Calculated properties

Formula & Symmetry & Method & avg. NN distance at the Co site (6 neighbors) [Å] \\
\hline
Co2BiAsS2 & P21, No. 4 & HSE & 2.399 \\